Simulation summary

HfBaSi₃O₉ in P6̄c2, H in an interstitial position, in the growth that favours it most
functional: r2SCAN with HSE06 band edges
defect formation enthalpy with the Fermi energy at midgap: 1.24 eV

Ru₃Si in P4/mmm, (001) facet, a half-occupied layer of Si termination above Ru
functional: r2SCAN
mean of the two principal surface stresses (tension positive): 1.9 N/m

Ca3Ir2C in C2/c, (131) surface, ending in Ca3IrC over Ir
functional: r2SCAN
mean of the two principal surface stresses (tension positive): 0.9 N/m

RuTe₂ in Pa3̄, I-on-Te substitution
functional: HSE06
(+/0) donor level above the valence band: 0.74 eV
(+/0) donor level below the conduction band: 0.00 eV

YCu7O12 in Im-3, (100) surface, ending in YCu3O4 over 2 O and, on the other side, ending in 2 O over 2 O and 4 Cu
functional: r2SCAN
average surface energy: 1.52 J/m²
mean surface stress (f_xx + f_yy)/2 (tension positive): 1.5 N/m

Ga₂S₃ in R3̄m, (011̄5) facet, S termination above Ga₂S
functional: r2SCAN+rVV10
mean of the two principal surface stresses (tension positive): -1.0 N/m

BiIn₂Sb in I4̄2d, (001) facet, a half-occupied layer of In termination above BiSb
functional: r2SCAN+rVV10
outward shift δz of outer In atoms with respect to mid-slab: -1.45 angstrom

beta-Ga₂O₃, Hf–Sn defect pair (Hf(Ga)–Sn(Ga))
functional: PBE0
remark: at or just beyond a band edge in HSE06
(2+/0) transition level above the valence band: 4.70 eV
(2+/0) transition level below the conduction band: 0.20 eV